Calculated properties

1. Ga2AlN3 (space group P-4m2), neutral V(N) (site 1 of 3), 48-atom cell: r2SCAN largest on-site spin moment 0.056 μB
2. LiH2AsOF6 (space group Imma), neutral V(F) (site 1 of 2), 44-atom cell: OFR2 (remark: doubtful: differences from other cells or methods may come from unequal k-meshes, smearings or other settings) largest on-site spin moment 0.293 μB
3. CrPO5, sheet: r2SCAN largest on-site spin moment 0.872 μB
4. MnFe8Pt2Pd (space group Pm), neutral Mn(Fe) (site 2 of 5), 24-atom cell: HSE06 (remark: not the ground state) largest on-site spin moment 3.994 μB
5. KPrS2 (space group R-3m): PBEsol+D3(BJ)+U+SOC largest on-site spin moment 1.864 μB, largest magnitude of the atomic orbital moment μ_L 2.240 μB
6. La2TeH4 (space group R-3m), P(Te), 25% P: r2SCAN (remark: doubtful) largest on-site spin moment 0.610 μB
7. Sc3VO6 (space group R3): HSE06 largest on-site spin moment 1.841 μB
8. K2NiF4-type Ca2SiO4 (space group I4/mmm), W(Ca), 1 in 10: r2SCAN (remark: doubtful) largest on-site spin moment 1.183 μB
9. Cu2MnSiS4(100) slab (space group I-42m), 13.2 Å film: PBEsol largest on-site spin moment 3.978 μB
10. Rb4NiO4(010) slab (space group C2/m), 6.3 Å film: PBEsol largest on-site spin moment 0.948 μB
11. BaGd2PdO5 (space group P4/mbm), (101) surface, 8.7 Å film: HSE03 largest on-site spin moment 6.846 μB
12. MoO2(111) slab (space group Fm-3m), 8.5 Å film: r2SCAN largest on-site spin moment 1.431 μB
13. Al4P2AsSb (space group P3m1), neutral V(Al) (next to 1 As and 3 Sb), 72-atom cell: M11 largest on-site spin moment 0.172 μB
14. PdFeOTe (space group P4/nmm), (101) surface, 7.0 Å film: HISS largest on-site spin moment 3.728 μB
15. In2CrTeO8 (space group Cmmm): r2SCAN+rVV10 largest on-site spin moment 1.818 μB
16. scheelite-type CaMoO4, H(O), 1 in 16: PBEsol (remark: doubtful: two programs disagree under PBEsol) largest on-site spin moment 0.421 μB
17. CdVO3(100) slab (space group Pnma), 14.3 Å film: PBEsol largest on-site spin moment 0.745 μB
18. Rb2NiCl5 (space group I4mm): PBEsol largest on-site spin moment 0.648 μB
19. LiCrSe2, (11-20) film, about 7 Å thick ({110} on the underlying cubic axes): PBEsol largest on-site spin moment 2.937 μB
20. hexagonal Gd2O3: PBEsol largest on-site spin moment 6.839 μB
21. Mn2FeAl (space group F-43m): BEEF-vdW (remark: doubtful: a reported test of magnetic order or of stability may not show what is said of it) largest on-site spin moment 3.013 μB
22. pseudobrookite-type FeTi2O5(001) slab, 10.0 Å film: r2SCAN largest on-site spin moment 3.467 μB
23. Ag2MnCr2S6 (space group C2/m), (110) surface, 10.1 Å film: r2SCAN largest on-site spin moment 3.296 μB
24. Zn3Mo2O9 (space group P21/m), W(Zn) (site 2 of 3), 1 in 6: r2SCAN (remark: doubtful: two programs disagree under PBEsol) largest on-site spin moment 1.586 μB